DFT results

Q: What does PBEsol give for the (010) monoclinic BaPbHgO2Br2 surface (Cm, No. 8) (4.1 Å thick)?
A: The surface energy σ is 0.29 J m-2.

Task: estimate the PBEsol result for the (010) orthorhombic IrF4 surface (Fdd2, No. 43) (9.5 Å thick).
Answer: surface energy σ 0.60 J m-2

Task: estimate the HSE06 result for the (001) surface of HfZr5In6 (Immm) (19.8 Å film) (remark: doubtful: it includes the strain energy of another functional's geometry).
Answer: surface energy σ 1.35 J m-2

Task: estimate the PBEsol result for the (010) monoclinic IrPdSi2 surface (P2_1/m, No. 11) (3.5 Å thick).
Answer: surface energy σ 1.87 J m-2

Task: estimate the PBEsol result for the (110) surface of CoCuAl2 (Fm-3m) (4.1 Å film).
Answer: surface energy σ 1.71 J m-2

Q: What does PET-OMat-S (machine-learned potential) give for the (100) tetragonal UPS surface (P4/nmm, No. 129) (7.4 Å thick)?
A: The surface energy σ is 1.13 J m-2.

Task: estimate the PBEsol result for the (010) monoclinic InAuZrTe3 surface (P2_1/m, No. 11) (6.1 Å thick).
Answer: surface energy σ 0.47 J m-2

Task: estimate the PBEsol result for the (110) orthorhombic PtNiCu3 surface (Imm2, No. 44) (4.2 Å thick).
Answer: surface energy σ 1.78 J m-2